First-principles data

corundum (Al<sub>2</sub>O<sub>3</sub>), complex formed by substitutional C on the O site and substitutional Mg on the Al site (C<sub>O</sub>–Mg<sub>Al</sub>), charge -1, spin 1, about C1 symmetry, nucleus: Al with 5 O at 1.85 to 1.99 Å and 1 C at 2.07 Å, 2.07 Å from the atom with the most spin
functional: HSE06
remark: the isotropic part lacks core polarization
²⁷Al Fermi contact coupling A<sub>iso</sub>: 38.4 MHz
axial part b of the aluminum-27 hyperfine interaction (A∥ = A<sub>iso</sub> + 2b): 6.27 MHz

wurtzite AlN (P63mc), Na on Al's site, charge -1, spin 1/2, about Cs symmetry, nucleus: Al with 4 N at 1.87 to 1.88 Å, 1.88 Å from the atom with the most spin, mean of 2 alike
functional: DD-PBE0 on HSE06 geometries
remark: the isotropic part lacks core polarization
²⁷Al Fermi contact coupling A<sub>iso</sub>: -28.5 MHz
axial part b of the aluminum-27 hyperfine interaction (A∥ = A<sub>iso</sub> + 2b): 1.00 MHz

HfO2 (Pca21), Al on Hf's site next to a vacancy of O, charge 0, spin 1/2, on the O site with 4 Hf at a mean 2.18 Å, about C1 symmetry, nucleus: Al with 6 O at 1.91 to 2.12 Å, part of the defect, 3.77 Å from the atom with the most spin
functional: DD-PBE0 on HSE06 geometries
remark: the electron may be partly the host's own; the isotropic part lacks core polarization
²⁷Al Fermi contact coupling A<sub>iso</sub>: -0.73 MHz
axial part b of the aluminum-27 hyperfine interaction (A∥ = A<sub>iso</sub> + 2b): 0.39 MHz

rutile SnO2 (P42/mnm), Al on Sn's site next to Al on Sn's site, charge 0, spin 1, about C1 symmetry, nucleus: Al with 6 O at 1.87 to 2.17 Å, part of the defect, 2.17 Å from the atom with the most spin
functional: DD-PBE0 on HSE06 geometries
remark: the isotropic part lacks core polarization
²⁷Al Fermi contact coupling A<sub>iso</sub>: -5.45 MHz
axial part b of the aluminum-27 hyperfine interaction (A∥ = A<sub>iso</sub> + 2b): 0.51 MHz